Computed values

Compound; Symmetry; Case; Method; Remark; Mean outward shift of the defect site's first shell of neighbours [Å]; Largest shift of a host atom [Å]
Se₅SrY₄; R3̄m; neutral Se vacancy (site 1 of 3), 30 atoms per supercell; r2SCAN meta-GGA; -; -0.075; 0.082
MgHfNi4; F-43m; neutral Hf-on-Mg antisite, 24-atom cell; r2SCAN meta-GGA; -; 0.004; 0.066
Ga₃Sc₄Si; Pmm2; neutral Si vacancy, 32 atoms per supercell; r2SCAN meta-GGA; -; 0.023; 0.131
S₆Se₂Sn₃V; Cm; neutral Sn vacancy (next to 4 S and 2 Se), 24 atoms per supercell; r2SCAN meta-GGA; -; 0.058; 1.113
Al₆InN₈Sc; P3m1; neutral N vacancy (site 6 of 8), 64 atoms per supercell; r2SCAN meta-GGA; -; 0.044; 0.066
As₃Sc₄Se; Cmmm; neutral As vacancy (site 1 of 2), 32 atoms per supercell; r2SCAN meta-GGA; -; 0.056; 0.060
GePt₂SiTi₂; R3m; neutral Pt-on-Si antisite (site 1 of 2), 48 atoms per supercell; r2SCAN meta-GGA; -; 0.148; 0.148
N₆NbTa₂V₃; P6̄; neutral vanadium-on-Ta antisite (site 2 of 2), 36 atoms per supercell; r2SCAN meta-GGA; -; -0.031; 0.036
NbSi₂TiY₂; P4̄m2; neutral Ti vacancy, 24 atoms per supercell; r2SCAN meta-GGA; -; -0.004; 0.078
Cs4H3Br; Pmmm; neutral Br vacancy, 32-atom cell; r2SCAN meta-GGA; -; -0.061; 0.100
Hg3Zn5S6Se2; P3m1; neutral Zn vacancy (site 4 of 5), 48-atom cell; r2SCAN meta-GGA; -; -0.079; 0.449
AsHfOs; P31m; neutral Hf vacancy, 27 atoms per supercell; DFT (PBEsol); -; -0.003; 0.578
Al₂AuZr; P4/mmm; neutral Au vacancy, 32 atoms per supercell; r2SCAN meta-GGA; -; -0.014; 0.075
HCuOF; P21/c; neutral O vacancy, 32-atom cell; HSE06 hybrid DFT; -; 0.178; 0.634
Ba₂InO₆Os; Fm3̄m; neutral O vacancy, 40 atoms per supercell; r2SCAN meta-GGA; not the ground state; -0.335; 0.591
PdPtS₄; P2₁/c; neutral S vacancy (next to 2 Pt and 1 S), 24 atoms per supercell; r²SCAN+rVV10; -; -0.052; 0.297
HgIn₄SeTe₂; P2/m; neutral In vacancy (next to 1 Hg, 2 Se and 3 Te), 32 atoms per supercell; r2SCAN meta-GGA; -; 0.049; 0.217
La2Ir3ZnGe4; C222; neutral La vacancy, 30-atom cell; r2SCAN meta-GGA; -; -0.184; 2.132
AgCu₃Pt; I4mm; neutral Pt vacancy, 45 atoms per supercell; r2SCAN meta-GGA; -; -0.059; 0.134
Cu₆NiPt₅; Immm; neutral Pt vacancy (site 3 of 3), 36 atoms per supercell; r2SCAN meta-GGA; -; -0.048; 0.108
Cd3Hg4ZnS8; Pm; neutral S vacancy (site 4 of 8), 32-atom cell; r2SCAN meta-GGA; -; -0.160; 1.734
N₈TaY₃Zr₃; R3̄m; neutral Zr vacancy, 30 atoms per supercell; r2SCAN meta-GGA; -; 0.141; 0.218
AgAl₂CuTi₂; Amm2; neutral Ag vacancy (12-fold site), 36 atoms per supercell; r2SCAN meta-GGA; -; -0.069; 0.222
AlLa₂Pt₄Zn₃; P4̄m2; neutral Zn-on-La antisite, 30 atoms per supercell; r2SCAN meta-GGA; -; -0.021; 0.099
RuCo3Si4; P4/mmm; neutral Co vacancy (site 1 of 2), 32-atom cell; DFT (PBEsol); -; -0.070; 0.070
Au₄Ba₂In₃Sb; P4̄m2; neutral Au vacancy (site 1 of 3), 30 atoms per supercell; r2SCAN meta-GGA; -; -0.164; 0.169
ZrCo2Zn; Fm-3m; neutral Zr vacancy, 32-atom cell; r2SCAN meta-GGA; -; -0.126; 0.126
C₃Mo₄; R3m; neutral Mo vacancy (site 2 of 4), 28 atoms per supercell; r2SCAN meta-GGA; -; -0.033; 0.151
Ga₃In₅Se₅Te₃; P1; neutral Se vacancy (site 2 of 5), 32 atoms per supercell; r²SCAN+D3(BJ); -; -0.153; 0.519
Al₂As₄Ba₂Sr; P1̄; neutral Al vacancy, 36 atoms per supercell; r2SCAN meta-GGA; -; 0.341; 0.882
Ga3Al4BN8; Cm; neutral Ga-on-Al antisite (site 2 of 3), 32-atom cell; r2SCAN meta-GGA; -; 0.044; 0.058
Co₃In₇; Im3̄m; neutral In vacancy (4-fold site), 40 atoms per supercell; r2SCAN meta-GGA; -; 0.009; 0.295